DFT results

According to r2SCAN+rVV10, A15 Nb3Te(100)/perovskite YScO3(100) has a shortest interfacial contact distance of 2.12 Å and a potential step due to the interface dipole of 0.96 eV.
According to r2SCAN, Be on 6H-SiC(0001) has an interface energy per unit area of 2.13 J/m².
According to r2SCAN+rVV10, I4/mmm Sr2TiO4(001) on Fm-3m Na2S(111) has a work of separation per unit area of 0.70 J/m², a shortest interfacial contact distance of 2.24 Å and a potential step due to the interface dipole of 0.19 eV.
At the r2SCAN+rVV10 level, tetragonal TiAl3(001)/α-Mg3Sb2(0001) (remark: this method failed a lab check: work of separation) shows a work of separation per unit area of 1.86 J/m².
At the r2SCAN+rVV10 level, Mo(110) on HfN(110) (rock salt structure) shows an interface separation energy of 4.16 J/m², an effective work of adhesion min(W_sep, 2γ_metal) of 4.16 J/m², a wetting angle θ of 77 deg and an interface distance d_int of 2.22 Å.
According to r2SCAN+rVV10 with HSE06 band edges, half-Heusler NbFeSb(110)/monoclinic MgWO4(110) has a valence band discontinuity ΔEv (positive if higher in NbFeSb) of 3.69 eV and a conduction band discontinuity ΔEc (positive if higher in NbFeSb) of 0.13 eV.
At the r2SCAN+rVV10 with HSE06 band edges level, tetragonal SnO2(110)/stannite Cu2CdSnTe4(101) shows a valence band discontinuity ΔEv (positive if higher in SnO2) of -2.95 eV and a conduction band discontinuity ΔEc (positive if higher in SnO2) of -0.61 eV.
At the r2SCAN+rVV10 level, rhombohedral BaTiO3(11-20)/hexagonal InGaO3(11-20) shows a work of separation per unit area of 1.43 J/m², a shortest interfacial contact distance of 1.90 Å and a potential step due to the interface dipole of 0.19 eV.